Computed values

When the reaction MoF6 → MoF5* + F* at a full inhibitor layer of acetic acid (bound by AcOH + OH* → C2H3O2* + H2O; 3.4 per nm²) on amorphous SiO2 surface with an OH density of 4.1 nm⁻² (cell footprint 1.45 nm²) is calculated with r2SCAN+rVV10 (remark: an unconfirmed saddle; one patch of a glass that a learned potential made; the slab has a lower form), the Bader charge of the reacting Si atom at the transition state is 3.32 e, the Bader charge of the reacting O atom at the transition state is -1.36 e, the Bader charge of the reacting Mo atom at the transition state is 3.17 e and the Bader charge of the reacting F atom at the transition state is -0.83 e.